DFT results

alpha-quartz silicon(IV) oxide, substitutional Se on the O site, charge -1, spin 1/2, about C1 symmetry, nucleus: O with 2 Si at 1.60 to 1.62 Å, 4.09 Å from the atom with the most spin
functional: HSE06
remark: this charge is never the stable one
isotropic ¹⁷O hyperfine coupling a: -7.16 MHz
axial ¹⁷O hyperfine coupling b (A∥ = a + 2b): -0.57 MHz
quadrupole coupling eQVzz/h of ¹⁷O: -5.03 MHz
field-gradient asymmetry η: 0.39
net spin on the atom (in its Voronoi cell): 0.005 electrons
net s spin on the atom (in its PAW sphere): 0.001 electrons